Calculated properties

a collision-limit estimate on ωB97M(2)//PBE0-D3(BJ) with Lindemann falloff gives the gas-phase reaction CH3C(CH3)NCHCH2 → CH3C(CH3)N + CH2CH (remark: not checked against measurements) a log10 of an upper bound on the rate constant in s⁻¹ (300 °C, in 100 Pa of N2) of -14.3.

a collision-limit estimate on ωB97M(2)//PBE0-D3(BJ) with Lindemann falloff predicts that the gas-phase reaction CH3C(CH2)CH3 → CH3C(CH2)CH2 + H (remark: not checked against measurements) has a log10 of an upper bound on the rate constant in s⁻¹ (300 °C, in 100 Pa of N2) of -17.0.

a collision-limit estimate on CCSD(T)//PBE0-D3(BJ) with Lindemann falloff gives the gas-phase reaction Pt(CH3)3Cp → Pt(CH3)2Cp + CH3 (remark: not checked against measurements) a log10 of an upper bound on the rate constant in s⁻¹ (300 °C, in 100 Pa of N2) of -1.7.